First-principles data

B2GP-PLYP-D3(BJ)//ωB97X-D3(BJ) run on gas-phase dissociative ionization e⁻ + guan → (CH3)2NCNCH(CH3)2 + NiPr⁺ (rearranged) + 2 e⁻, parent molecule: the neutral radical of the N,N'-diisopropyl-2-dimethylamidoguanidinato ligand (remark: not checked against measurements) finished: thermochemical threshold energy at 0 K = 9.52 eV
CCSD(T)//ωB97X-D3(BJ) run on the gas-phase dissociative ionization e⁻ + AlBr3(NCMe) → AlBr3 + MeCN⁺ + 2 e⁻, NCMe: acetonitrile (remark: not checked against measurements) finished: thermochemical threshold energy at 0 K = 13.32 eV
B2GP-PLYP-D3(BJ)//ωB97X-D3(BJ) run on dissociative ionization of gaseous SiHF₂I into SiHFI + F⁺ + 2 e⁻ by electron impact (remark: not checked against measurements) finished: thermochemical threshold energy at 0 K = 23.97 eV
B2GP-PLYP-D3(BJ)//ωB97X-D3(BJ) run on gas-phase dissociative ionization e⁻ + Nb(NtBu)Br2 → Nb(NtBu)Br⁺ + Br + 2 e⁻ (remark: not checked against measurements) finished: thermochemical threshold energy at 0 K = 11.06 eV
r2SCAN-D4//ωB97X-D3(BJ) run on gas-phase ion-pair formation e⁻ + FeCp(OH) → FeCp⁺ + OH⁻ + e⁻ (remark: not checked against measurements) finished: thermochemical threshold energy at 0 K = 9.51 eV
PBE0-D3(BJ)//ωB97X-D3(BJ) run on the gas-phase dissociative electron attachment e⁻ + HiPr-fmd → (CH3)2CHNCHNH + iPr⁻, parent molecule: N,N'-diisopropylformamidine (remark: not checked against measurements) finished: thermochemical threshold energy at 0 K = 3.70 eV
r2SCAN-D4//ωB97X-D3(BJ) run on gas-phase dissociative ionization e⁻ + AlMeCl → AlMe⁺ + Cl + 2 e⁻ (remark: not checked against measurements) finished: thermochemical threshold energy at 0 K = 11.50 eV
B2GP-PLYP-D3(BJ)//ωB97X-D3(BJ) run on the gas-phase dissociative electron attachment e⁻ + Nb(O)Me → NbMe⁻ + O (remark: not checked against measurements; a ground state's spin is unsure; spin-contaminated) finished: thermochemical threshold energy at 0 K = 7.22 eV
r2SCAN-D4//ωB97X-D3(BJ) run on gas-phase dissociative ionization e⁻ + c-C2H4O → C2H3O⁺ (SMILES [CH]1CO1) + H + 2 e⁻, parent molecule: ethylene oxide finished: thermochemical threshold energy at 0 K = 11.94 eV
r2SCAN-D4//ωB97X-D3(BJ) run on dissociative ionization of gaseous AsH(SiH₃) by electron impact to give AsH + SiH₃⁺ + 2 e⁻ (remark: not checked against measurements) finished: thermochemical threshold energy at 0 K = 10.87 eV
PBE0-D3(BJ)//ωB97X-D3(BJ) run on Cl⁻ production by DEA to gas-phase ReCl₃ with ReCl₂ as the neutral fragment (remark: not checked against measurements) finished: thermochemical threshold energy at 0 K = -0.19 eV
PBE0-D3(BJ)//ωB97X-D3(BJ) run on gas-phase dissociative electron attachment e⁻ + BCl2(OEt) → BCl2⁻ + OEt (remark: not checked against measurements; a structure keeps a stray imaginary mode) finished: thermochemical threshold energy at 0 K = 4.40 eV